Simulation summary

optB88-vdW//rev-vdW-DF2 run on the reaction Ru(chd)(CO)3* → Ru(CO)3* + chd* on Ru(0001) precovered with 5.0 O per nm², 1.59 nm² cell, chd: 1,3-cyclohexadiene (remark: the same calculation in rev-vdW-DF2 missed its lab check on clean surfaces' barriers; the path may rise further; only an estimate, as no saddle converged) finished: activation barrier from the adsorbed reactant = 2.70 eV
r²SCAN+rVV10//rev-vdW-DF2 run on surface reaction CH₃CCCCH₃_ads → CH₃CCCCH₂_ads + H_ads on single-crystal Mo(110) (remark: the same calculation in rev-vdW-DF2 missed its lab check) finished: activation barrier from the adsorbed reactant = 0.62 eV